Computed values

- Pd6 Sb4 Y1 (P6̄m2, no. 187), phosphorus atom occupying an antimony lattice site (PSb) (6-fold site), substituted fraction x = 1/12: DFT-PBEsol ΔE_sub -0.3 eV
- Si5C (Cmc21), O substituting for C, 1 in 6: vdW-DF-cx (remark: doubtful: it includes the strain energy of another functional's geometry) ΔE_sub -3.4 eV
- Nb1 S3 Se3 W2 (P3m1, no. 156), vanadium atom occupying a niobium lattice site, substituted fraction x = 1/4: rVV10 ΔE_sub 0.4 eV
- Li1 Na1 Po1 (P4/nmm, no. 129), cadmium atom occupying a lithium lattice site (CdLi), substituted fraction x = 1/8: TM (remark: doubtful: it includes the strain energy of another functional's geometry) ΔE_sub 2.1 eV
- Nb4O5 (P42/nmc), V substituting for Nb, 1 in 16: DFT-PBEsol ΔE_sub 0.5 eV
- IGZO (R3m, no. 160), iridium atom occupying an indium lattice site (IrIn), substituted fraction x = 1/7: DFT-PBEsol ΔE_sub 2.9 eV
- In1 La1 Zn1 (P6₃mc, no. 186), germanium atom occupying an indium lattice site (GeIn), substituted fraction x = 1/8: r²SCAN+SOC (remark: doubtful: it includes the strain energy of another functional's geometry) ΔE_sub -0.1 eV
- Cu2 Hg1 S3 Si1 Te1 (Cm, no. 8), germanium atom occupying a silicon lattice site (GeSi), substituted fraction x = 1/4: MACE-MPA-0 (machine-learned potential) ΔE_sub 0.6 eV
- Ba2 Ga3 In1 Mg4 (P4̄m2, no. 115), zinc atom occupying a magnesium lattice site (ZnMg) (site 2 of 3), substituted fraction x = 1/16: DFT-r2SCAN ΔE_sub 0.1 eV
- CA2 (C2/c, no. 15), germanium atom occupying an oxygen lattice site (GeO) (site 1 of 4), substituted fraction x = 1/28: r²SCAN+D3(BJ) ΔE_sub 9.6 eV
- Ge3 Sb2 Se1 Te5 (P1, no. 1), bismuth atom occupying a germanium lattice site (BiGe) (site 2 of 3), substituted fraction x = 1/9: DFT-HSE06 (remark: doubtful: it includes the strain energy of another functional's geometry) ΔE_sub -0.1 eV
- gamma2-Mn₅Al₈ (R3m, no. 160), tantalum atom occupying a manganese lattice site (TaMn) (next to 7 Al and 5 Mn), substituted fraction x = 1/10: MACE-MPA-0 (machine-learned potential) ΔE_sub 0.3 eV
- Al3 Ga2 Ni1 Sc3 (P31m, no. 157), cadmium atom occupying a gallium lattice site (CdGa), substituted fraction x = 1/6: r²SCAN+SOC ΔE_sub 1.4 eV
- Ga3 O1 Zr5 (P6₃/mcm, no. 193), tin atom occupying a zirconium lattice site (SnZr) (17-fold site), substituted fraction x = 1/20: SOGGA (remark: doubtful: it includes the strain energy of another functional's geometry) ΔE_sub 1.5 eV
- tetragonal calcium disilicide, cadmium atom occupying a calcium lattice site (CdCa), substituted fraction x = 1/18: r²SCAN+D3(BJ)-ATM ΔE_sub 3.3 eV
- Au1 Cu4 La2 Si3 (C222, no. 21), germanium atom occupying a silicon lattice site (GeSi) (5-fold site), substituted fraction x = 1/9: DFT-PBEsol ΔE_sub 0.0 eV
- NiCuAl2 (Fm-3m), Au substituting for Cu, 1 in 8: DFT-HSE06 (remark: doubtful: it includes the strain energy of another functional's geometry) ΔE_sub 0.2 eV
- Ba3SiO5 (I4/mcm), Sr substituting for Ba (8-fold site), 1 in 12: DFT-r2SCAN ΔE_sub -0.2 eV
- La1 Si1 Zn1 (P6₃/mmc, no. 194), lithium atom occupying a zinc lattice site (LiZn), substituted fraction x = 1/12: r²SCAN+SOC (remark: doubtful: it includes the strain energy of another functional's geometry) ΔE_sub 0.6 eV
- As4 Cd2 Ge1 (Pnma, no. 62), copper atom occupying a cadmium lattice site (CuCd), substituted fraction x = 1/8: PET-OMAD-S+D3(BJ) (machine-learned potential) ΔE_sub 0.4 eV
- VNbCSn (P-3m1), Zr substituting for V, 1 in 8: r²SCAN+rVV10 ΔE_sub -0.6 eV
- Ru1 Se8 Ta3 (Cm, no. 8), bismuth atom occupying a selenium lattice site (BiSe) (site 3 of 4), substituted fraction x = 1/16: PET-OMat-S (machine-learned potential) (remark: doubtful: it includes the strain energy of another functional's geometry) ΔE_sub 2.2 eV
- Ca2 In1 Zn7 (C222, no. 21), cadmium atom occupying a zinc lattice site (CdZn) (site 3 of 5), substituted fraction x = 1/21: r²SCAN+D3(BJ) ΔE_sub 0.0 eV
- Co1 Ge4 La2 Pt3 (C222, no. 21), rhodium atom occupying a platinum lattice site (RhPt) (4-fold site), substituted fraction x = 1/9: PET-OMat-S (machine-learned potential) ΔE_sub 0.2 eV